DFT results

* clean surface of amorphous Al2O3, top Al atom (originally bonded to 3 O) carrying 1 hfac (the surface has 1 H on its O atoms), 1.11 nm² surface cell: r2SCAN+rVV10 (remark: one patch of a glass that a learned potential made) QTAIM charge of the Al atom 2.59 e, total ligand charge by Bader partitioning -0.93 e, outward displacement Δz of the aluminum atom 0.35 Å, minimum Al-surface bond length 1.70 Å, Nb(Al–surface), remaining 3